First-principles data

r2SCAN+SOC gives LaHg3Al (space group I4mm) ((001) biaxial strain, ε = -1%) a density of states within about 0.2 eV of the Fermi energy of 0.407 states/eV per atom, a total energy per atom referenced to zero strain of 1.439 meV per atom and a half-trace of the in-plane stress tensor (compression negative) of -0.918 GPa.
GGA-PBEsol predicts that TiAlO3 (space group R-3) (+1% biaxial strain in the (0001) plane, other dimensions held) has a density of states within about 0.2 eV of the Fermi energy of 0.400 states/eV per atom, a spin polarisation in the vicinity of the Fermi level of 98.52 %, a maximum local spin moment of 0.704 Bohr magnetons, a total energy per atom referenced to zero strain of 3.228 meV per atom and a half-trace of the in-plane stress tensor (compression negative) of 5.266 GPa.